Simulation summary

crystal, space group, system, theory, remark, result
monoclinic HfO2, P21/c, "F on O's site next to Ti on Hf's site, charge -1, spin 1, on the O site with 3 Hf at a mean 2.08 Å, about C1 symmetry, nucleus: Ti with 6 O at 2.13 to 2.34 Å and 1 F at 2.22 Å, part of the defect and with the most spin", DD-PBE0 on HSE06 geometries, not checked against measurements, CQ(⁴⁷Ti) 18.7 MHz
α-cristobalite SiO2(101) with 4.9 F per nm², -, "etch step (*O)2SiF2 + F(g) → (*O)SiF3 + *O• (F• breaking the Si-O back bond, from the Si side; once the site has reacted with 1 HF), 1.63 nm² cell", ωB97M-V//r2SCAN+rVV10 with a CCSD(T) cluster correction, not checked against measurements; a structure isn't fully relaxed, adsorption energy of the unreacted molecule (negative = exothermic) 0.07 eV